Computed values

With r²SCAN+rVV10, we obtain for K2GeSe3 in P21/c an electrons' least distance to the next band, among the states near their edge of 0.12 eV, an electron mass in the lightest direction of 0.38 mₑ, an electron mass in the heaviest direction of 1.38 mₑ, a distance from the electrons' edge to the other spin's of 0.00 eV, an electrons' distance to the next band at their edge of 0.28 eV and a holes' least distance to the next band, among the states near their edge of 0.00 eV.

With r²SCAN+rVV10, we obtain for Ni2SbTe2 in P63/mmc a density of 7.88 g/cm³, an energy above competing phases of -29 meV/atom, a cohesive energy of 3.81 eV/atom and a states at Fermi level of 0.43 per eV per atom.